Calculated properties

Crystal	Space group	Theory	Remark	Result
trigonal FeBPO$_{4}$(OH)$_{2}$	P3$_{2}$21, No. 154	r2SCAN+U shifted to the HSE06 gap	-	static refractive index n(0) 1.64; optical permittivity ε$_{opt}$ 2.70; n(589 nm) 1.66; birefringence Δn at long wavelengths 0.017; optical birefringence at 589 nm 0.019; reciprocal dispersive power 68
orthorhombic Sc$_{3}$Ni$_{4}$Si$_{4}$	Immm, No. 71	r2SCAN	-	NN Ni–Si separation 2.23 angstrom; NN Sc–Si separation 2.81 angstrom; NN Sc–Ni separation 2.85 angstrom
rhombohedral CaIrF$_{6}$	R$\bar{3}$, No. 148	r2SCAN	-	elastic shear modulus 12.3 GPa; Young's modulus (Y) 28.9 GPa; Poisson's coefficient ν 0.17; ρ 4.81 g/cm³; bulk modulus B 11.7 GPa; universal elastic anisotropy (A$_{U}$) 7.6
tetragonal Mg$_{4}$ZrPt$_{15}$	P4/mmm, No. 123	r2SCAN	-	average Bader volume of Mg 4.9 Å³; average Bader volume of Zr 11.2 Å³; average Bader volume of Pt 18.4 Å³
tetragonal LaNiPdSbAs	P4/nmm, No. 129	r2SCAN	-	NN Ni–As separation 2.33 angstrom; NN Ni–Sb separation 2.56 angstrom; NN Pd–As separation 2.62 angstrom; NN La–Pd separation 3.22 angstrom
Na3Er2TmTe6	C2/m	r2SCAN+rVV10	4f levels left out	E above hull 0.0 meV/atom; ρ 6.09 g/cm³; SOC-corrected formation energy -1.535 eV atom⁻¹
rhombohedral RhF$_{3}$	R$\bar{3}$c, No. 167	r2SCAN	-	zz component of the Rh electric-field-gradient tensor in its principal axis system -1.47 ×10²¹ V/m²; Rh quadrupolar asymmetry parameter η$_{Q}$ 0.00; zz component of the F electric-field-gradient tensor in its principal axis system 18.5 ×10²¹ V/m²; F quadrupolar asymmetry parameter η$_{Q}$ 0.66
BaInNpO6	P-31c	r2SCAN	-	average QTAIM charge of Ba 1.70 e; average QTAIM charge of In 2.00 e; average QTAIM charge of Np 2.91 e; average QTAIM charge of O -1.10 e